Relaxed structures from a DFT study of the reaction RuCl2(CO)3* → RuCl(CO)3* + Cl* on Ru(0001) precovered with 7.9 NH per nm²

They can include metastable forms and reference structures, such as a clean host or a free molecule. Learned potentials proposed many of the starting structures, and made any amorphous part.

A slab (H8N8Ru64), relaxed in rev-vdW-DF2 with the first 32 atoms held:
80
Lattice="10.8425 0 0 -5.4212 9.3898 0 0 0 25" pbc="T T F"
Ru 0 1.565 6
Ru 2.711 1.565 6
Ru 5.421 1.565 6
Ru 8.132 1.565 6
Ru -1.355 3.912 6
Ru 1.355 3.912 6
Ru 4.066 3.912 6
Ru 6.777 3.912 6
Ru -2.711 6.26 6
Ru 0 6.26 6
Ru 2.711 6.26 6
Ru 5.421 6.26 6
Ru -4.066 8.607 6
Ru -1.355 8.607 6
Ru 1.355 8.607 6
Ru 4.066 8.607 6
Ru 1.355 0.783 8.138
Ru 4.066 0.783 8.138
Ru 6.777 0.783 8.138
Ru 9.487 0.783 8.138
Ru 0 3.13 8.138
Ru 2.711 3.13 8.138
Ru 5.421 3.13 8.138
Ru 8.132 3.13 8.138
Ru -1.355 5.477 8.138
Ru 1.355 5.477 8.138
Ru 4.066 5.477 8.138
Ru 6.777 5.477 8.138
Ru -2.711 7.825 8.138
Ru 0 7.825 8.138
Ru 2.711 7.825 8.138
Ru 5.421 7.825 8.138
Ru -0.006 1.577 10.248
Ru 1.344 3.92 10.232
Ru 0.028 6.28 10.246
Ru 5.421 6.258 10.237
Ru 2.726 1.573 10.274
Ru 5.429 1.567 10.276
Ru 8.126 1.567 10.259
Ru -1.35 3.911 10.263
Ru 4.075 3.915 10.261
Ru 6.785 3.915 10.277
Ru -2.717 6.27 10.254
Ru 2.685 6.259 10.265
Ru -4.054 8.589 10.253
Ru -1.346 8.581 10.257
Ru 1.351 8.584 10.25
Ru 4.059 8.598 10.269
Ru 1.293 0.739 12.3
Ru 9.557 0.809 12.31
Ru 4.134 5.528 12.345
Ru 5.432 7.859 12.317
Ru 4.022 0.842 12.447
Ru 6.832 0.844 12.434
Ru -0.022 3.052 12.382
Ru 2.737 3.094 12.439
Ru -1.422 5.445 12.403
Ru 1.367 5.444 12.444
Ru -2.792 7.843 12.386
Ru 2.79 7.787 12.388
Ru 6.77 5.513 12.544
Ru 0.001 7.84 12.528
Ru 8.154 3.129 12.562
Ru 5.385 3.114 12.689
N 1.329 3.815 13.637
N -0.029 6.194 13.644
N 1.508 8.639 13.638
N -1.493 8.646 13.651
N 3.929 2.285 13.816
N 6.864 2.254 13.815
N -2.659 4.752 13.771
N 5.316 4.87 13.787
H 1.321 3.804 14.663
H -0.06 6.153 14.672
H -1.518 8.674 14.678
H 1.534 8.661 14.665
H 6.909 2.207 14.84
H 3.853 2.26 14.84
H -2.634 4.763 14.798
H 5.321 4.915 14.813
